DFT results

[DFT-HSE06] Al2Cu2Se3Te (C2, no. 5): calculated smallest direct gap = 1.959 eV
[HSE06@PBE] AsCa2Li2Sb (P4mm, no. 99): calculated smallest direct gap = 1.697 eV